Simulation summary

When Ag$_{2}$In$_{2}$GeO$_{6}$ (C2/m, no. 12) is calculated with DFT-PBEsol (remark: without LO-TO splitting), the highest Γ-point phonon frequency is 612 cm⁻¹. We ran vdW-DF2 on a neutral Ge vacancy in Ba4GeP (Fddd) (24-atom cell) and found that its average DOS within approximately ±0.4 eV of the Fermi level is 0.787 states/eV per atom. When AuSb$_{2}$F$_{12}$ (P$\bar{1}$, no. 2) is calculated with DFT (LDA), the average DOS within approximately ±0.4 eV of the Fermi level is 0.188 states/eV per atom. When MgHf4Zn (P4/mmm) is calculated with DFT-r2SCAN, the average DOS within approximately ±0.2 eV of the Fermi level is 0.653 states/eV per atom. We ran DFT-r2SCAN on a substitutional S impurity at the N site (SN) in Nb$_{2}$CN (Imm2, no. 44) (with 12.5% sulfur) and found that its a-axis length is 3.028 Å, its cell parameter along the b axis is 5.783 Å, its length of lattice vector c is 5.244 Å, its average distance from the dopant site to its 6 nearest neighbors is 2.385 Å and its relative change in volume per atom is 2.692 %. We ran rVV10 on neutral antisite As on the Cu sublattice (AsCu) in UCu$_{2}$As$_{2}$ (P$\bar{3}$m1, no. 164) (30-atom host supercell, chemical potentials taken from the elemental phases) (remark: doubtful: it includes the strain energy of another functional's geometry) and found that its energy of formation is 1.7 eV. When HgSb$_{2}$S$_{2}$Cl$_{2}$ (C2/m, no. 12) is calculated with PET-OMat-S (machine-learned potential) (remark: doubtful: it relaxed to a cell whose proportions differ from the given one's by over 8%), the volume is 31 Å3/atom. When the neutral Hf vacancy (VHf) in Hf$_{2}$CSi (P6$_{3}$/mmc, no. 194) (32-atom host supercell, chemical potentials taken from the elemental phases) is calculated with SOGGA (remark: doubtful: it includes the strain energy of another functional's geometry), the energy of formation is 5.6 eV. We ran DFT-HSE06 on ordered Sc$_{2}$Te$_{0.75}$Se$_{0.25}$ (Amm2, no. 38) and found that its average DOS within approximately ±0.4 eV of the Fermi level is 0.662 states/eV per atom and its energy relative to the composition-weighted average of Sc$_{2}$Te and Sc$_{2}$Se in their I4/mmm forms is 13.70 meV/atom. We ran SG4 on a neutral Si-on-In antisite in Zr4InSiC2 (P-6m2) (32-atom cell) and found that its average DOS within approximately ±0.4 eV of the Fermi level is 0.355 states/eV per atom. When a substitutional Ag impurity at the Zn site (AgZn) in BaZnSn$_{2}$ (C2/c, no. 15) (1-in-8 replacement) is calculated with DFT-HSE06, the ΔE$_{sub}$ is 0.0 eV. We ran DFT-HSE06 on ordered Co$_{3}$Al$_{1.5}$Ga$_{2.5}$ (Pm, no. 6) (remark: doubtful: it includes the strain energy of another functional's geometry) and found that its energy relative to the composition-weighted average of Co$_{3}$Ga$_{4}$ and Co$_{3}$Al$_{4}$ in their R$\bar{3}$m forms is -6.901 meV/atom. We ran DFT-PBEsol on Sc$_{2}$PdAu (P4/mmm, no. 123) and found that its average DOS within approximately ±0.4 eV of the Fermi level is 0.784 states/eV per atom. We ran PET-MAD-S 1.6 (machine-learned potential) on a substitutional In impurity at the Al site (InAl) (site 2 of 2) in D022 tantalum trialuminide (1-in-27 replacement) and found that its ΔE$_{sub}$ is 1.1 eV. We ran HISS on the (100) surface plane of YGeS (I4/mmm, no. 139) (3.7 Å thick film) and found that its theoretical E$_{gap}$ is 0.0 eV. When the (010) surface of SnGeSeTe (Cc) (8.4 Å film) is calculated with HISS, the theoretical E$_{g}$ (direct) is 1.145 eV. We ran MACE-MPA-0 (machine-learned potential) on Ta$_{6}$OsRu (C2/m, no. 12) and found that its isotropic shear modulus μ (Hill approximation) is 87.15 GPa, its E$_{Hill}$ is 235.8 GPa, its highest Γ-point phonon frequency of the simulation cell is 188.5 cm⁻¹, its Poisson's ratio ν$_{H}$ in the Hill approximation is 0.353, its longitudinal wave velocity of the polycrystalline aggregate is 4.778 km s⁻¹ and its S-wave velocity of the polycrystalline material is 2.278 km s⁻¹. When a substitutional Ca impurity at the Ni site (CaNi) in rhombohedral perovskite LaNiO$_{3}$ (1-in-8 replacement) is calculated with DFT-HSE06, the average DOS within approximately ±0.4 eV of the Fermi level is 0.001 states/eV per atom, the total spin magnetic moment of the cell is 6 μ_B and the maximum spin magnetic moment on a single atom is 1.655 μ_B. We ran DFT-r2SCAN on RhBi$_{4}$ (C2/m, no. 12) and found that its average DOS within approximately ±0.4 eV of the Fermi level is 0.511 states/eV per atom. We ran LAK on Y substituting for Hf (6-fold site) in Hf3Si2 (P4/mbm) (1 in 18) and found that its average DOS within approximately ±0.4 eV of the Fermi level is 0.594 states/eV per atom. When a substitutional In impurity at the Sn site (InSn) (next to 2 S and 4 Se) in ZrSn$_{3}$S$_{4}$Se$_{4}$ (Cm, no. 8) (1-in-6 replacement) is calculated with r²SCAN+rVV10 (remark: doubtful: it includes the strain energy of another functional's geometry), the ΔE$_{sub}$ is 0.3 eV. When a substitutional As impurity at the Ga site (AsGa) in chalcopyrite copper gallium ditelluride (I$\bar{4}$2d, no. 122) (with 10% arsenic) is calculated with DFT-HSE06, the a-axis length is 6.079 Å, the length of lattice vector c is 12.08 Å, the average distance from the dopant site to its 4 nearest neighbors is 2.791 Å and the relative change in volume per atom is 0.958 %. We ran rev-vdW-DF2 on the (100) surface of CaRuRhC2 (I-4m2) (11.1 Å film) and found that its E$_{vac}$ − E$_{F}$ is 4.9 eV. We ran DFT (LDA) on a neutral N interstitial in Sc2InN3 (Pmmm) (24-atom cell, from the pure elements) (remark: doubtful: it includes the strain energy of another functional's geometry) and found that its energy of formation is 2.3 eV. We ran DFT-PBEsol on BaNi$_{3}$Ga$_{2}$ (P$\bar{1}$, no. 2) and found that its average DOS within approximately ±0.4 eV of the Fermi level is 0.681 states/eV per atom, its isotropic shear modulus μ (Hill approximation) is 27.88 GPa, its E$_{Hill}$ is 71.75 GPa, its Poisson's ratio ν$_{H}$ in the Hill approximation is 0.287, its longitudinal wave velocity of the polycrystalline aggregate is 3.638 km s⁻¹ and its S-wave velocity of the polycrystalline material is 1.990 km s⁻¹. When Al substituting for Zn in NiZnAs (F-43m) (1 in 8) is calculated with MS-PBEl (remark: doubtful: it includes the strain energy of another functional's geometry), the ΔE$_{sub}$ is -0.9 eV. When YVSe$_{4}$ (I4$_{1}$/a, no. 88) is calculated with DFT-r2SCAN (remark: doubtful: the cell is unstable against strain in DFT), the K$_{0}$ is 62 GPa. When the (10$\bar{1}$0) surface plane of potassium hexachloroniobate(IV) (K$_{2}$NbCl$_{6}$) (P$\bar{3}$m1, no. 164) (11.9 Å thick film) is calculated with HISS+SOC, the average DOS within approximately ±0.2 eV of the Fermi level is 0.571 states/eV per atom. When a neutral interstitial Cu atom ($\mathrm{Cu_{i}}$) in BaLaF$_{5}$ (C2/c, no. 15) (supercell size: 28 atoms) is calculated with r²SCAN+rVV10, the total spin magnetic moment of the cell is 1 μ_B and the maximum spin magnetic moment on a single atom is 0.126 μ_B. When a neutral Rb-on-Ag antisite in Rb5AgSb2 (R-3m) (32-atom cell) is calculated with DFT-HSE06, the theoretical energy gap between occupied and unoccupied states is 0.967 eV. We ran DFT-HSE06 on CsKPdH$_{2}$ (I4mm, no. 107) and found that its a-axis length is 4.322 Å and its length of lattice vector c is 13.60 Å. When the (110) surface of La2RhSn4 (Amm2) (8.1 Å film) is calculated with DFT-HSE06, the E$_{vac}$ − E$_{F}$ is 3.5 eV.